Calculated properties

a free-standing (-111) film of 6 cation layers cut from monoclinic (P21/c) ZrO2, bare, doped with 1 Ba for Zr and 1 O vacancy per 44 Å² cell, dopants in the outermost cation layer | r2SCAN on r2SCAN+rVV10 geometries (remark: not checked against measurements) | solution energy (taking up rock-salt BaO and giving off monoclinic ZrO2): -1.089 eV per Ba | change on doping in the vacuum-level step (face near the dopants minus far face): -1.76 eV